{"compound": "monoclinic hafnium oxide", "system": "Zr(Hf)-C(O) associate, net charge -1, electron spin 1/2, host O site with 4 bonds to Hf averaging 2.20 Å, symmetry close to C1", "method": "r²SCAN on HSE06 geometries", "remark": "this charge is never the stable one", "spin population summed over all C atoms [electrons]": 0.69, "spin population summed over all Hf atoms [electrons]": 0.09, "spin population summed over all O atoms [electrons]": 0.20, "spin population summed over all Zr atoms [electrons]": 0.03}
{"compound": "indium gallium oxide (amorphous, 1 In per 5 Ga)", "system": "O atom (bonded to 3 Ga; 2.69 Å from the defect) at interstitial H (charge -1; as H on metal; nearest metals Ga at 1.6 Å, Ga at 2.3 Å, Ga at 2.4 Å, Ga at 2.9 Å and In at 3.2 Å)", "method": "r2SCAN meta-GGA", "remark": "such values missed their lab check; a learned potential made the glass; usually not the lowest form at this charge", "¹⁷O C_Q [MHz]": 6.68, "EFG asymmetry parameter η": 0.11}
{"compound": "α-cristobalite SiO2(101) with 4.9 single silanols per nm²", "system": "reaction O-Mn(C5H5)* + H2O + H2O → O-Mn(OH)* + CpH + H2O (co-reactant's ligand exchange; following O-H* + MnCp2 → O-Mn(C5H5)* + CpH; the grafted Mn is bonded to one O and one OH of the surface), 1.63 nm² cell", "method": "transition-state theory on r²SCAN+rVV10", "remark": "this method missed its lab check on barriers; a higher saddle may lie on the way; a second program differs on some of this step's energies; the products lie above the transition state; the reference surface isn't in its lowest form; the reference surface relaxed to a lower form", "log10(k/s⁻¹) from the adsorbed state at 100 °C": -2.5, "log10(k/s⁻¹) from the adsorbed state at 200 °C": 0.7, "log10(k/s⁻¹) from the adsorbed state at 300 °C": 2.7, "log10(k/s⁻¹) from the adsorbed state at 400 °C": 4.2}
{"compound": "Rh(acac)(cod) adsorbed on Rh(100)", "system": "acac: acetylacetonate, cod: 1,5-cyclooctadiene", "method": "RPBE//rev-vdW-DF2", "remark": "the same calculation in rev-vdW-DF2 missed its lab check; some starts fell apart, so it may be short-lived", "adsorption energy (negative values indicate binding) [eV]": 0.02, "formation energy relative to Rh(s), CH4(g), H2O(g) and H2(g) [eV]": 15.69}
{"compound": "*Al(C2H5)2Cl → *Al(C2H5)2 + *Cl on Ni2Al3(10-11) (Al-terminated)", "method": "r²SCAN+rVV10//rev-vdW-DF2", "remark": "this method puts whole depositions too far uphill", "reaction energy relative to isolated adsorbed species, without coadsorbate interactions [eV]": -0.31}
{"compound": "diamond-cubic germanium", "space_group": "Fd-3m, no. 227", "system": "Pd(Ge), global-minimum configuration found for each charge state", "method": "DD-r²SCAN", "remark": "the spin is unsure", "relaxation volume in charge state -1 with the Fermi level at the valence band maximum [Å³]": -0.3, "relaxation volume of the defect with charge -1, electron chemical potential at the CBM [Å³]": -8.0, "lowest (most negative or least positive) strain derivative of the formation energy among defect orientations, (001) biaxial tension, charge state -1, Fermi level at the valence band maximum [meV/%]": -103, "(dE_f/dε_∥)_max over orientations, (001) biaxial strain, tension positive, q = -1, EF = E_VBM [meV/%]": 54, "strain sensitivity of the defect formation energy under [110] uniaxial tensile stress, signed minimum over orientations (q = -1, Fermi level at VBM) [meV/%]": -98, "maximum strain derivative of the defect formation energy over orientations, uniaxial tension along [110], charge state -1, Fermi level at the VBM [meV/%]": 27}
{"compound": "*Al(C2H5)3 decomposition to *Al(C2H5)2 + *C2H5 over the Al-terminated (100) facet of RuAl already covered by 11.2 F adatoms per nm²", "system": "1.07 nm² of surface per periodic cell", "method": "harmonic transition-state theory on optB88-vdW//rev-vdW-DF2", "remark": "the same calculation in rev-vdW-DF2 missed its lab check on clean surfaces' barriers; the layer rearranges into a higher form than its reference, and a lower one may exist; any barrier to entering the layer is left out; may be too fast, as any rise to the separated fragments isn't counted", "log10 of the unblocked reaction probability per gas-surface encounter at 300 °C (no blocking by the layer)": 0.0}
{"compound": "pristine m-WO3(001) surface", "system": "band of the W-O stretch of O bonded to Hf and W (one mode per cell) at the reacting site after the step HfCl4 → HfCl3* + Cl*, cell covering 1.1 square nanometres", "method": "r²SCAN+rVV10", "remark": "such values missed their lab check in r2SCAN+rVV10; the product may have lower forms", "wave number (harmonic) [1/cm]": 806}
{"compound": "gallium zinc oxide (amorphous, 2 Ga per 1 Zn)", "system": "O atom (bonded to 2 Ga and 1 Zn; 3.02 Å from the defect) at an O vacancy holding one H (charge +1; as H on metal; the missing O was bonded to 3 Ga; nearest metals Ga at 1.7 Å, Ga at 2.1 Å, Ga at 3.0 Å, Ga at 3.0 Å and Zn at 3.1 Å)", "method": "LAK on r²SCAN geometries", "remark": "such values missed their lab check; a learned potential made the glass", "¹⁷O C_Q [MHz]": 5.55}
{"compound": "anatase (titanium dioxide)", "system": "Ge(Ti)", "method": "r²SCAN with HSE06 band edges", "remark": "a further charge may be stable", "maximum stable charge state, q_max [e]": 1}
{"compound": "Ta2N (ditantalum nitride)", "space_group": "P-31m, no. 162", "system": "Sb(Ta)", "method": "r2SCAN meta-GGA", "remark": "not checked against measurements", "heat of solution of antimony (references: bulk Sb and bulk Ta) [eV]": 4.59}
{"compound": "near-interface Se vacancy with one extra H atom in the a-Al2O3/1L WSe2 stack", "system": "d = 1.6 Å from interface 1 into ML WSe2", "method": "TASK", "remark": "one site in one model; the passivant doesn't stay bonded at the defect; includes a wider rearrangement of the stack; the defect moves or rebonds away from this site; its depth differs with its charge; the same calculation in HSE06 missed its lab check", "(+1/0) charge transition level above the VBM of monolayer WSe2 [eV]": 1.23, "(0/-1) charge transition level above the VBM of monolayer WSe2 [eV]": 0.94}
{"compound": "gallium zinc oxide (amorphous, 1 Ga per 1 Zn)", "system": "O atom (bonded to 2 Ga and 2 Zn at 1.83 to 2.47 Å), pristine structure from quench run 8", "method": "r2SCAN meta-GGA", "remark": "such values missed their lab check; a learned potential made the glass", "¹⁷O C_Q [MHz]": 4.87, "EFG asymmetry parameter η": 0.62}
{"compound": "otherwise H-covered Si(110)", "system": "band of the twist of SiH2 bonded to Ge and Si (mixed with the rock of SiH3 bonded to Si; one mode per cell) at the reacting site after the step Si2H6(g) → Si2H5* + H* (at two bonded surface atoms (bare Si and bare Ge)), 1.3 nm² cell", "method": "GGA-PBEsol", "remark": "the product may have lower forms", "wave number (harmonic) [1/cm]": 660}
{"compound": "Al3Sc (scandium trialuminide)", "space_group": "Pm-3m, no. 221", "system": "random substitution of scandium by titanium, 5.8 defects per 100 lattice sites, i.e. 23% of the Sc sublattice, static lattice, directionally averaged", "method": "PBEsol + Kubo-Greenwood", "remark": "the extrapolation to zero broadening is over 20% unsure", "residual resistivity ρ0 [μΩ·cm]": 9.5, "specific residual resistivity of the defects ρ0/c [μΩ cm per % of sites]": 1.6}
{"compound": "monolayer WSe2", "system": "etch step ClF3(g) → ClF2 (near the surface, with no covalent bond to it) + F (on 1 Se), where the ClF2 is held as an anion (ClF3 breaking its Cl-F bond), computational cell spanning 1.51 nm² in the surface plane", "method": "transition-state theory on rev-vdW-DF2//r²SCAN+rVV10", "remark": "not checked against measurements", "log10 of the forward rate per vacant site (s⁻¹) from the gas at a reactant partial pressure of 1 Torr and 600 °C": 4.5, "log10(k/s⁻¹) for barrier crossing from the adsorbed state at 25 °C": 11.0, "log10(k/s⁻¹) for barrier crossing from the adsorbed state at 250 °C": 11.7, "log10(k/s⁻¹) for barrier crossing from the adsorbed state at 600 °C": 12.1}
{"compound": "Li at an Ti site in a-TiB2", "system": "avg. over sites", "method": "r2SCAN meta-GGA", "remark": "a learned potential made the glass", "Bader charge of Li [e]": 0.85, "VB(Li) [Å³]": 2.9, "magnetic moment of the lithium atom, m(Li) [μ_B]": 0, "nearest-neighbor distance of Li [angstrom]": 2.24}
{"compound": "perovskite SrTiO3 supercell of 8 formula units with 1 Ti replaced by Zn and another 2 by Ta", "system": "minimum-energy configuration among those sampled, fully optimized, P1 symmetry, a ≤ b ≤ c in pseudocubic notation", "method": "DFT-LDA", "remark": "the same calculation in r2SCAN+rVV10 missed its lab check; the cell is polar, so this may be a frozen ferroelectric's response; its symmetry isn't settled; omits the quantum motion that keeps real SrTiO3 non-polar", "relative contribution of the soft mode to the lattice dielectric constant along a": 0.22, "relative contribution of the soft mode to the lattice dielectric constant along b": 0.42}
{"compound": "α-Al2O3", "system": "Bi dopant on an Al site, spin-polarized, total moment 0 μB at charge state 0 and 1 μB at charge state -1", "method": "HSE06 hybrid DFT", "remark": "such barriers missed their lab check, and real ones can be far lower", "electron capture barrier Eb (classical, CCD, initial charge state q = 0) [eV]": 0.04, "Marcus activation energy for electron capture by the defect in charge state 0 [eV]": 0.04}
{"compound": "cubic SrTiO3 (Pm-3m) with Mo on 12.5% of the Ti sites (2.1×10²¹ cm⁻³)", "system": "periodic array of neutral dopants, at the undoped r2SCAN lattice, no spin-orbit coupling", "method": "HSE06 on r²SCAN geometries", "remark": "not checked against measurements; its carriers are neither clearly free nor bound", "computed mean energy of the lowest majority-spin impurity band in the gap above the valence band edge [eV]": 2.35, "computed bottom of the lowest majority-spin impurity band in the gap, above the valence band edge [eV]": 1.87, "computed upper edge of the lowest impurity band for majority spin in the forbidden gap relative to the valence-band top [eV]": 2.51, "electron filling of the lowest-lying majority-spin impurity band within the bandgap [%]": 100, "Mo contribution to the lowest impurity band within the band gap, majority-spin channel [%]": 63, "fraction on the neighbours of Mo of the lowest majority-spin impurity band in the gap [%]": 17}
{"compound": "beta-silicon nitride", "space_group": "P6_3/m, no. 176", "system": "O(i)-O(i) associate, net magnetization 1 μB (q = -1), 0 μB (q = -2)", "method": "HISS", "remark": "such values missed their lab check", "classical (Franck-Condon) emission energy for radiative electron capture at charge -1 [eV]": 1.97, "vertical optical transition energy for electron ionization at q = -2 [eV]": 5.27, "classical (Franck-Condon) emission energy for radiative hole capture at charge -2 [eV]": 1.35, "vertical photoionization energy for hole emission from charge state -1 [eV]": 4.66}
{"compound": "monoclinic ZrO2", "space_group": "P21/c", "system": "C on O's site next to Y on Zr's site, charge -1, on the O site with 4 Zr at 2.15 to 2.27 Å", "method": "r2SCAN meta-GGA", "remark": "such values missed their lab check", "O 1s XPS binding energy shift from the pristine host (initial-state approximation, one atom 2.3 Å away from the defect center) [eV]": -0.41, "O 1s XPS binding energy shift from the pristine host (initial-state approximation, one atom 2.4 Å away from the defect center) [eV]": -0.24, "O 1s binding energy shift from the defect-free crystal in the initial-state approximation, for one atom 2.7 Å from the defect centre (lower value of 2 site types at this distance) [eV]": -0.46, "initial-state O 1s core-level binding energy shift relative to the pristine crystal for an atom 2.7 Å from the defect center (higher value of 2 inequivalent site types at that distance) [eV]": 1.18, "O 1s XPS binding energy shift from the pristine host (initial-state approximation, one atom 2.9 Å away from the defect center) [eV]": -0.41, "O 1s binding energy shift from the defect-free crystal in the initial-state approximation, for one atom 3.1 Å from the defect centre (lower value of 2 site types at this distance) [eV]": -0.59}
{"compound": "bare Ru(0001) surface", "system": "band of the C-H stretch of CH2 bonded to C and two Ru (the higher in wavenumber of 2 such; 2 modes per cell) at the reacting site after the step Et* → CH2=CH2* + H* (earlier: Et is adsorbed alone), cell covering 1.0 square nanometres", "method": "rev-vdW-DF2", "remark": "such values missed their lab check in r2SCAN+rVV10; the product may have lower forms", "intensity-weighted centroid of the harmonic frequencies [1/cm]": 3036}
{"compound": "indium zinc oxide (amorphous, 1 In per 2 Zn)", "system": "Zn atom (neighbours O at 1.98, 1.99, 1.99 and 2.08 Å; H at 1.83 Å; nearest metal Zn at 2.91 Å; 1.83 Å from the defect) at interstitial H (charge -1; as H on metal; nearest metals Zn at 1.8 Å, In at 1.9 Å, In at 2.3 Å, Zn at 2.8 Å and Zn at 3.2 Å)", "method": "HSE06 ΔSCF on r²SCAN geometries", "remark": "not checked against measurements; a learned potential made the glass; usually not the lowest form at this charge; includes a lasting rearrangement of the glass; without the cell's charged background, about 0.2 eV higher per unit of positive charge", "core-electron binding energy shift ΔCEBE of Zn 2p from the Zn mean in the defect-free film [eV]": -0.13}